DFT results

Within r²SCAN, schreibersite (Fe3P) is found to have a Vzz at the P nucleus of 2.30 ×10²¹ V/m² and a phosphorus electric field gradient (EFG) asymmetry parameter of 0.42. Within r²SCAN+rVV10, C11H12N2O2 (P21) is found to have a 2p orbital population per C atom (occupied states) of 2.7, a band center ε_2p − E_VBM of occupied C states of -5.00 eV, a 1s orbital population per H atom (occupied states) of 0.7, a band center ε_1s − E_VBM of occupied H states of -5.92 eV, a 2p orbital population per O atom (occupied states) of 4.7 and a band center ε_2p − E_VBM of occupied O states of -3.35 eV. Sc4O4S3 (Amm2) was studied in r²SCAN shifted to the HSE06 gap, where its computed absorption onset energy minus bandgap equals 0.85 eV, its direct optical absorption onset E_onset at 10 μm⁻¹ equals 3.50 eV, its α at 589 nm (direct transitions only) equals 0.00 per μm and its η_max of an ideal 0.5 μm thick solar cell (direct transitions only) equals 1.7 %. Within r²SCAN, Ga2Pt2Rh (P-3m1) is found to have a nearest-neighbour Pt–Ga distance of 2.51 Å and a nearest-neighbour Rh–Ga distance of 2.57 Å. Y4AuTe2Se (P2/m) was studied in r²SCAN+rVV10, where its absorption cross section per particle volume (C_abs/V) for a small sphere immersed in water, 400 to 700 nm equals 19 μm²/μm³ and its absorption cross section per particle volume (C_abs/V) for a small sphere immersed in water, 700 to 1350 nm equals 12 μm²/μm³. Within r²SCAN, ZrHfGe2Sb2 (P4mm) is found to have a mean Bader charge on hafnium atoms of 1.50 e, a mean Bader charge on zirconium atoms of 1.46 e, a mean Bader charge on germanium atoms of -0.64 e and a mean Bader charge on antimony atoms of -0.84 e. Zn3ScAlO6 (R3m) was studied in r²SCAN, where its pressure derivative of the band gap equals 16.7 meV/GPa, its computed band gap volume deformation potential equals -2.92 eV, its computed aV (lowest direct gap) equals -2.92 eV and its bulk modulus −V(∂P/∂V) equals 175 GPa. C24H18BrCo2KO8 (P-1) was studied in r²SCAN+rVV10, where its pressure derivative of the band gap equals 85.9 meV/GPa, its computed band gap volume deformation potential equals -1.47 eV, its computed aV (lowest direct gap) equals -1.47 eV and its bulk modulus −V(∂P/∂V) equals 17.1 GPa. RhMn3Hf4 (P2/m) was studied in r²SCAN, where its largest spin magnetic moment in an atom-centered sphere equals 3.39 μ_B. Within r²SCAN, In2Au7Sr2 (C2/m) is found to have a worst-axis ρ0λ of 24.6 ×10⁻¹⁶ Ω m². Within r²SCAN+U shifted to the HSE06 gap, SnFeZnO4 (P4122) is found to have a computed absorption onset energy minus bandgap of 1.80 eV, a direct optical absorption onset E_onset at 10 μm⁻¹ of 3.93 eV, an α at 589 nm (direct transitions only) of 0.17 per μm and a η_max of an ideal 0.5 μm thick solar cell (direct transitions only) of 5.7 %. Rh2La3CaSi6 (P6/mmm) was studied in r²SCAN, where its Ca 3d PDOS at EF (states/eV/Ca atom) equals 0.23, its La 5d PDOS at EF (states/eV/La atom) equals 0.39, its La 4f PDOS at EF (states/eV/La atom) equals 0.051, its Rh 4d PDOS at EF (states/eV/Rh atom) equals 0.39 and its Si 3p PDOS at EF (states/eV/Si atom) equals 0.22.